{"compound": "Cu6Ba3Si2Ge", "space_group": "No. 12", "method": "MS1", "density of states within about 0.4 eV of the Fermi level [states/eV per atom]": 0.393}
{"compound": "Sn2NiSr", "space_group": "No. 11", "method": "optB86b-vdW", "density of states within about 0.4 eV of the Fermi level [states/eV per atom]": 0.505}